Calculated properties

Calculations on a (11-20) slab of rhombohedral Ti (R-3m, No. 166) (5.8-Å-thick slab) with HSE12s yield a D(E) averaged from about 0.2 eV below to about 0.2 eV above E$_F$ of 0.619 states/eV per atom.